AlInPAs (I2<sub>1</sub>2<sub>1</sub>2<sub>1</sub>)
functional: DFT (r2SCAN)
remark: doubtful: it includes the strain energy of another functional's geometry
energy of mixing from In2PAs and Al2PAs in the P-4m2 structure: 0.375 meV/atom

AlIn<sub>3</sub>P<sub>2</sub>As<sub>2</sub> (Fmm2)
functional: AM05
remark: doubtful: it includes the strain energy of another functional's geometry
energy of mixing from In2PAs and Al2PAs in the P-4m2 structure: 3.320 meV/atom